According to r2SCAN+rVV10, the 180° domain wall on the (11-20) plane in wurtzite Al$_{0.500}$Sc$_{0.250}$Y$_{0.250}$N (armchair IDB, one randomly generated alloy supercell, N = 240 sites) has an average aluminum bond length within a domain of 1.934 Å, an average scandium bond length within a domain of 2.114 Å, an average yttrium bond length within a domain of 2.284 Å, an Al mean bond length (domain wall) of 1.933 Å, a Sc mean bond length (domain wall) of 2.126 Å and an Y mean bond length (domain wall) of 2.314 Å.
At the r2SCAN+rVV10 level, TiO$_{2}$ (brookite, 8 f.u.) with Al-for-Ti substitution (×2) and O vacancy (×1) (SQS, no configurational averaging, zero stress, space group: P1) (remark: not checked against measurements; the brookite cell's phonons weren't tested) shows a ⟨Al–X⟩ bond length of 1.866 Å, an ECN of Al of 5.4, a ⟨Ti–X⟩ bond length of 1.917 Å and an ECN of Ti of 5.2.
At the r2SCAN+rVV10 level, the 180° domain wall on (10-10) in wurtzite Al0.417Ga0.583N (the zigzag inversion boundary IDB*, one random arrangement of 216 sites) shows an average aluminum bond length within a domain of 1.892 Å, an average gallium bond length within a domain of 1.943 Å, an Al mean bond length (domain wall) of 1.887 Å and a Ga mean bond length (domain wall) of 1.937 Å.
At the r2SCAN+rVV10 level, the 180° domain wall on the (11-20) plane in wurtzite AlN (armchair polarity-inversion boundary at -2% biaxial strain across the c axis) shows an average aluminum bond length within a domain of 1.870 Å, an Al mean bond length (domain wall) of 1.861 Å and a d$_{mean}$(Al) at the domain-wall-motion transition state of 1.857 Å.
At the r2SCAN+rVV10 level, a rutile TiO$_{2}$ supercell (8 formula units) with 2 Al substituting for Ti and 2 F for O (minimum-energy configuration among those examined, no residual stress, sp. gr. Cm) (remark: not checked against measurements) shows a ⟨Al–X⟩ bond length of 1.891 Å, a minimum Al bond distance d$_{min}$ of 1.866 Å, an ECN of Al of 6, a max. Al displacement from ideal site of 0.02 Å, a ⟨Ti–X⟩ bond length of 1.929 Å and a minimum Ti bond distance d$_{min}$ of 1.778 Å.
According to r2SCAN+rVV10, a (110) superlattice composed of the perovskites SrTiO$_{3}$ and LaAlO$_{3}$ (3 and 1 cation planes in turn, stress-free, space group Pmma) (remark: not checked against measurements) has a ⟨Al–X⟩ bond length of 1.921 Å, a minimum Al bond distance d$_{min}$ of 1.908 Å, an ECN of Al of 6, a max. Al displacement from ideal site of 0.00 Å and a max. O displacement from ideal site of 0.21 Å.
According to r2SCAN+rVV10, a rutile TiO$_{2}$ supercell (8 formula units) with 1 Al substituting for Ti and 1 F for O (lowest-energy configuration found, (110) film coherently strained to MoO$_{2}$, space group P1) (remark: not checked against measurements) has a ⟨Al–X⟩ bond length of 1.856 Å, a minimum Al bond distance d$_{min}$ of 1.821 Å, an ECN of Al of 5.2, a max. Al displacement from ideal site of 0.16 Å, a ⟨Ti–X⟩ bond length of 1.915 Å and a minimum Ti bond distance d$_{min}$ of 1.800 Å.
According to r2SCAN+rVV10, TiO$_{2}$:Al (rutile, 2 Al_Ti + 1 V_O in 16 f.u.) (lowest arrangement found, (101) film strained 50% of the way to the lattice of MoO2, space group P1) (remark: not checked against measurements; the rutile cell can't hold a distortion that may lower it; for one orientation of the dopants) has a ⟨Al–X⟩ bond length of 1.915 Å, a minimum Al bond distance d$_{min}$ of 1.857 Å, an ECN of Al of 5.9, a max. Al displacement from ideal site of 0.08 Å, a ⟨Ti–X⟩ bond length of 1.941 Å and a minimum Ti bond distance d$_{min}$ of 1.739 Å.
At the r2SCAN+rVV10 level, the 8-formula-unit anatase TiO$_{2}$ cell containing 2 Al_Ti and 2 Cl_O (most stable configuration found, cell and ions fully relaxed, P-1 symmetry) (remark: not checked against measurements) shows a ⟨Al–X⟩ bond length of 1.838 Å, a minimum Al bond distance d$_{min}$ of 1.773 Å, an ECN of Al of 4.1, a max. Al displacement from ideal site of 0.95 Å, a ⟨Ti–X⟩ bond length of 1.910 Å and a minimum Ti bond distance d$_{min}$ of 1.734 Å.
At the r2SCAN+rVV10 level, the 180° domain wall on the (21-30) plane in wurtzite AlP (IDB* model, kink interval 2½ cells, step mechanism: kink motion, biaxial strain (in the plane perpendicular to the polarization axis): +3%) shows an average aluminum bond length within a domain of 2.406 Å, an Al mean bond length (domain wall) of 2.402 Å and a d$_{mean}$(Al) at the domain-wall-motion transition state of 2.398 Å.
According to r2SCAN+rVV10, the 180° domain wall on (10-10) in wurtzite Al0.583Y0.417N (the zigzag inversion boundary IDB*, one random arrangement of 216 sites) has an average aluminum bond length within a domain of 1.938 Å, an average yttrium bond length within a domain of 2.277 Å, an Al mean bond length (domain wall) of 1.929 Å and an Y mean bond length (domain wall) of 2.269 Å.
According to r2SCAN+rVV10, the 180° domain wall on the (21-30) plane in wurtzite Al$_{0.667}$Sc$_{0.333}$N (IDB*, kink density 1 per 2.5 cells, wall displacement via kink migration, single random-alloy realization, 216 sites) has an average aluminum bond length within a domain of 1.912 Å, an average scandium bond length within a domain of 2.073 Å, an Al mean bond length (domain wall) of 1.913 Å and a Sc mean bond length (domain wall) of 2.075 Å.
At the r2SCAN+rVV10 level, the 180° domain wall on the (11-20) plane in wurtzite Al$_{0.667}$Sc$_{0.167}$Y$_{0.167}$N (armchair IDB, one randomly generated alloy supercell, N = 240 sites) shows an average aluminum bond length within a domain of 1.922 Å, an average scandium bond length within a domain of 2.092 Å, an average yttrium bond length within a domain of 2.268 Å, an Al mean bond length (domain wall) of 1.916 Å, a Sc mean bond length (domain wall) of 2.089 Å and an Y mean bond length (domain wall) of 2.282 Å.
According to r2SCAN+rVV10, rutile TiO2 with 4 Al for Ti and 4 Sb for Ti in 8 formula units (lowest arrangement found, stress-free, space group P-421m) (remark: not checked against measurements) has a ⟨Al–X⟩ bond length of 1.916 Å, a minimum Al bond distance d$_{min}$ of 1.900 Å, an ECN of Al of 6, a max. Al displacement from ideal site of 0.04 Å, a ⟨Sb–X⟩ bond length of 1.976 Å and a minimum Sb bond distance d$_{min}$ of 1.943 Å.
According to r2SCAN+rVV10, the 180° domain wall on (10-10) in wurtzite Al0.741Mg0.130Hf0.130N (the zigzag inversion boundary IDB*, one random arrangement of 216 sites) has an average aluminum bond length within a domain of 1.904 Å, an average magnesium bond length within a domain of 2.059 Å, an average hafnium bond length within a domain of 2.050 Å, an Al mean bond length (domain wall) of 1.898 Å, a Mg mean bond length (domain wall) of 2.069 Å and a Hf mean bond length (domain wall) of 2.060 Å.
According to r2SCAN+rVV10, the 180° domain wall on the (21-30) plane in wurtzite Al$_{0.954}$B$_{0.046}$N (IDB*, kink density 1 per 2.5 cells, wall displacement via kink migration, single random-alloy realization, 216 sites) has an average aluminum bond length within a domain of 1.887 Å, an average boron bond length within a domain of 1.663 Å, an Al mean bond length (domain wall) of 1.880 Å and a B mean bond length (domain wall) of 1.652 Å.